Computed values

Sr4Ti3O10 [I4/mmm], +0.5% biaxial strain in the (001) plane
functional: r2SCAN meta-GGA
lattice strain Δd/d<sub>0</sub> of the (001) planes: -0.325 %

Li<sub>2</sub>MnSnSe<sub>4</sub> [I-4, tetragonal], (001) plane strained biaxially by +1.5%
functional: HSE06 hybrid DFT
lattice strain Δd/d<sub>0</sub> of the (001) planes: -1.891 %

AcCuOTe [P4/nmm, tetragonal], (001) plane strained biaxially by +1%
functional: r2SCAN meta-GGA
lattice strain Δd/d<sub>0</sub> of the (001) planes: -1.242 %

ordered PbS<sub>0.4</sub>Se<sub>0.6</sub> [I4/mmm, tetragonal], (001) plane strained biaxially by -1.5%
functional: HSE06 hybrid DFT
lattice strain Δd/d<sub>0</sub> of the (001) planes: 0.345 %

Mg2SeTe [I-42d], +1.2% biaxial strain in the (001) plane
functional: r2SCAN meta-GGA
lattice strain Δd/d<sub>0</sub> of the (001) planes: -1.658 %

ZrNbGe2Sb2 [P4mm], -2% biaxial strain in the (001) plane
functional: r2SCAN meta-GGA
lattice strain Δd/d<sub>0</sub> of the (001) planes: 1.137 %

delta-TaNO, (001) plane strained biaxially by -0.75%
functional: r2SCAN meta-GGA
lattice strain Δd/d<sub>0</sub> of the (001) planes: 1.074 %

Ba<sub>4</sub>PbO<sub>5</sub> [I4, tetragonal], (001) plane strained biaxially by +1%
functional: r2SCAN meta-GGA
lattice strain Δd/d<sub>0</sub> of the (001) planes: -0.714 %